crystal & case & functional & remark & result \\
\hline
gaseous ZnMe(NHtBu) & name: (tert-butylamido)(methyl)zinc & binary-encounter-Bethe (BEB) theory on Hartree-Fock orbitals with an ωB97M-V threshold & this method missed its lab check & peak total electron-impact ionization cross section 18.8 Å² \\
gaseous TaCl4(NiPr2) & name: tetrachloro(diisopropylamido)tantalum & binary-encounter-Bethe (BEB) theory on G0W0 levels//ωB97X-D3(BJ) & not checked against measurements & peak total electron-impact ionization cross section 37.7 Å²; electron energy at the peak of the ionization cross section 71 eV \\
gaseous cyclohexene & - & binary-encounter-Bethe (BEB) theory on G0W0 levels//ωB97X-D3(BJ) & this method missed its lab check & peak total electron-impact ionization cross section 16.3 Å² \\
gaseous PbMe4 & name: tetramethyllead & binary-encounter-Bethe (BEB) theory on G0W0 levels//ωB97X-D3(BJ) & this method missed its lab check; too low, as an outer core shell is left out & peak total electron-impact ionization cross section 17.9 Å² \\
gaseous BFI2 & name: fluorodiiodoborane & binary-encounter-Bethe (BEB) theory on Hartree-Fock orbitals with an ωB97M-V threshold & this method missed its lab check & peak total electron-impact ionization cross section 12.2 Å² \\
gaseous SiFClBrI & name: bromochlorofluoroiodosilane & binary-encounter-Bethe (BEB) theory on G0W0 levels//ωB97X-D3(BJ) & this method missed its lab check & peak total electron-impact ionization cross section 15.8 Å² \\
gaseous MnCp(CO)(PH3) & name: carbonyl(cyclopentadienyl)(phosphine)manganese & binary-encounter-Bethe (BEB) theory on G0W0 levels//ωB97X-D3(BJ) & not checked against measurements; a ground state's spin is unsure & peak total electron-impact ionization cross section 25.1 Å²; electron energy at the peak of the ionization cross section 76 eV \\
gaseous SnCp & name: (cyclopentadienyl)tin & binary-encounter-Bethe (BEB) theory on G0W0 levels//ωB97X-D3(BJ) & this method missed its lab check & peak total electron-impact ionization cross section 17.6 Å² \\
gaseous BOBr & name: bromooxoboron & binary-encounter-Bethe (BEB) theory on G0W0 levels//ωB97X-D3(BJ) & this method missed its lab check & peak total electron-impact ionization cross section 6.61 Å² \\
gaseous HfCl(NH3) & name: amminechlorohafnium & binary-encounter-Bethe (BEB) theory on G0W0 levels//ωB97X-D3(BJ) & not checked against measurements & peak total electron-impact ionization cross section 14.7 Å²; electron energy at the peak of the ionization cross section 54 eV \\
gaseous GaCl3(py) & name: trichloro(pyridine)gallium & binary-encounter-Bethe (BEB) theory on G0W0 levels//ωB97X-D3(BJ) & this method missed its lab check & peak total electron-impact ionization cross section 25.2 Å² \\
gaseous Ca(OH)2 & name: dihydroxocalcium & binary-encounter-Bethe (BEB) theory on Hartree-Fock orbitals with an ωB97M-V threshold & this method missed its lab check & peak total electron-impact ionization cross section 7.29 Å² \\
gaseous Mg(iPr)2 & name: diisopropylmagnesium & binary-encounter-Bethe (BEB) theory on Hartree-Fock orbitals with an ωB97M-V threshold & this method missed its lab check & peak total electron-impact ionization cross section 20.2 Å² \\
gaseous SnMe(OH)2 & name: dihydroxo(methyl)tin & binary-encounter-Bethe (BEB) theory on Hartree-Fock orbitals with an ωB97M-V threshold & this method missed its lab check & peak total electron-impact ionization cross section 9.98 Å² \\
gaseous SiH2FI & name: fluoroiodosilane & binary-encounter-Bethe (BEB) theory on Hartree-Fock orbitals with an ωB97M-V threshold & this method missed its lab check & peak total electron-impact ionization cross section 9.19 Å² \\
gaseous SiCl3(NCO) & name: trichloro(isocyanato)silane & binary-encounter-Bethe (BEB) theory on G0W0 levels//ωB97X-D3(BJ) & this method missed its lab check & peak total electron-impact ionization cross section 16.4 Å² \\
gaseous AlMe2(nBu) & name: butyldimethylaluminium & binary-encounter-Bethe (BEB) theory on G0W0 levels//ωB97X-D3(BJ) & this method missed its lab check & peak total electron-impact ionization cross section 22.0 Å² \\
gaseous GaH(OH)2 & name: hydridodihydroxogallium & binary-encounter-Bethe (BEB) theory on G0W0 levels//ωB97X-D3(BJ) & this method missed its lab check & peak total electron-impact ionization cross section 7.41 Å² \\
gaseous P(NH2)3 & name: triaminophosphine & binary-encounter-Bethe (BEB) theory on Hartree-Fock orbitals with an ωB97M-V threshold & this method missed its lab check & peak total electron-impact ionization cross section 11.0 Å² \\
gaseous CH3I & name: iodomethane & binary-encounter-Bethe (BEB) theory on Hartree-Fock orbitals with an ωB97M-V threshold & this method missed its lab check & peak total electron-impact ionization cross section 8.67 Å² \\
gaseous Si(SH)4 & name: tetrakis(sulfanyl)silane & binary-encounter-Bethe (BEB) theory on Hartree-Fock orbitals with an ωB97M-V threshold & this method missed its lab check & peak total electron-impact ionization cross section 18.3 Å² \\
gaseous InH3(PMe3) & name: trihydrido(trimethylphosphine)indium & binary-encounter-Bethe (BEB) theory on Hartree-Fock orbitals with an ωB97M-V threshold & this method missed its lab check & peak total electron-impact ionization cross section 17.3 Å² \\
gaseous Sb(NHMe)3 & name: tris(methylamido)antimony & binary-encounter-Bethe (BEB) theory on G0W0 levels//ωB97X-D3(BJ) & this method missed its lab check & peak total electron-impact ionization cross section 22.4 Å² \\
gaseous CoH2Cl & name: chlorodihydridocobalt & binary-encounter-Bethe (BEB) theory on G0W0 levels//ωB97X-D3(BJ) & not checked against measurements; a ground state's spin is unsure; a species has a lower, rearranged form & peak total electron-impact ionization cross section 7.82 Å²; electron energy at the peak of the ionization cross section 94 eV \\
gaseous Ni(PH3) & name: (phosphine)nickel & binary-encounter-Bethe (BEB) theory on G0W0 levels//ωB97X-D3(BJ) & not checked against measurements & peak total electron-impact ionization cross section 11.6 Å²; electron energy at the peak of the ionization cross section 81 eV \\
gaseous MgCp(OtBu) & name: (tert-butoxo)(cyclopentadienyl)magnesium & binary-encounter-Bethe (BEB) theory on Hartree-Fock orbitals with an ωB97M-V threshold & this method missed its lab check & peak total electron-impact ionization cross section 25.9 Å² \\
gaseous PtO2 & name: platinum dioxide & binary-encounter-Bethe (BEB) theory on G0W0 levels//ωB97X-D3(BJ) & not checked against measurements & peak total electron-impact ionization cross section 8.07 Å²; electron energy at the peak of the ionization cross section 91 eV \\
gaseous Ru(chd) & name: (1,3-cyclohexadiene)ruthenium & binary-encounter-Bethe (BEB) theory on G0W0 levels//ωB97X-D3(BJ) & not checked against measurements & peak total electron-impact ionization cross section 25.9 Å²; electron energy at the peak of the ionization cross section 67 eV \\
gaseous Si(NHtBu) & name: (tert-butylamido)silicon & binary-encounter-Bethe (BEB) theory on G0W0 levels//ωB97X-D3(BJ) & this method missed its lab check & peak total electron-impact ionization cross section 18.1 Å² \\
gaseous Hf(SH)2 & name: bis(sulfanyl)hafnium & binary-encounter-Bethe (BEB) theory on G0W0 levels//ωB97X-D3(BJ) & not checked against measurements & peak total electron-impact ionization cross section 14.4 Å²; electron energy at the peak of the ionization cross section 56 eV \\
gaseous MoHF2 & name: difluorohydridomolybdenum & binary-encounter-Bethe (BEB) theory on G0W0 levels//ωB97X-D3(BJ) & not checked against measurements & peak total electron-impact ionization cross section 7.86 Å²; electron energy at the peak of the ionization cross section 92 eV \\
gaseous IF6 & name: iodine hexafluoride & binary-encounter-Bethe (BEB) theory on Hartree-Fock orbitals with an ωB97M-V threshold & this method missed its lab check; its ionization threshold is unsure & peak total electron-impact ionization cross section 8.53 Å² \\